Computed values

Compound	Symmetry	Case	Functional	Formation energy [eV/atom]
BaY2SnSe6	P-1	-	DFT (r2SCAN)	-1.69
TbTiTaN4	Pnma, No. 62	-	DFT (r2SCAN)	-1.64
Mg2Ga2O3	P-3m1	-	DFT (r2SCAN)	-2.13
La2NiO4	I4/mmm, No. 139	-	DFT (r2SCAN)	-2.96
Mn2HfSnO6	R3, No. 146	-	r2SCAN+U+rVV10	-2.52
CuAuTa2Se5	P2/m, No. 10	-	r2SCAN+rVV10	-0.55
Fe13Pt3	Amm2, No. 38	-	DFT (r2SCAN)	-0.14
Zn3Cr2O8	Cmce	-	r2SCAN+U	-1.70
YGeO3	P21/m, No. 11	no spin	DFT (r2SCAN)	-2.77
InSiPS2	P2, No. 3	-	r2SCAN+rVV10	-0.49
ZrWMoO7	P21, No. 4	-	r2SCAN+rVV10	-2.69
CaPd3Ti4O12	Im-3, No. 204	-	DFT (r2SCAN)	-2.46
LuCuO3	Pbcm, No. 57	-	r2SCAN+U	-2.28
CrVTe4	Pnma, No. 62	-	r2SCAN+rVV10	-0.45
tungsten (W)	Pm-3n, No. 223	-	DFT (r2SCAN)	0.11
Ra2MoO4	Pnma	-	r2SCAN+U	-2.48
SrScZrN3	P4/nmm, No. 129	-	DFT (r2SCAN)	-1.51
AlNb3O6	R-3, No. 148	-	DFT (r2SCAN)	-2.71
BaSr3Pt5	Cmc21	-	DFT (r2SCAN)	-0.89
Sr3AuPO2	P3	-	DFT (r2SCAN)	-2.01
LaAgRuO4	Pmc21	-	DFT (r2SCAN)	-1.86
AgCu2PO4	P-42c	-	r2SCAN+rVV10	-1.21
Ru2Pd3Sb5	P21/c	-	r2SCAN+rVV10	-0.32
MnPd4H	C222, No. 21	-	DFT (r2SCAN)	-0.27
barium dimolybdate (BaMo2O7)	P-1, No. 2	no spin	DFT (r2SCAN)	-2.47
Au6AlSi	I-42m	-	DFT (r2SCAN)	-0.04
Ag2CrSi	P4/nmm, No. 129	-	DFT (r2SCAN)	-0.06
HgCd2BeTe4	P21, No. 4	-	r2SCAN+rVV10	-0.40
SrNi4Si	P42/mnm, No. 136	-	DFT (r2SCAN)	-0.24
Bi2FeTe5	P-3m1, No. 164	-	r2SCAN+rVV10	-0.11
CsFe3Ti3F22	P1, No. 1	-	r2SCAN+U	-3.13
La4O5	I4/m	-	DFT (r2SCAN)	-3.20